DFT results

Within Stillinger-Weber (force field), CdZnSeTe in R3m is found to have a volume of 28.1 Å³ per atom.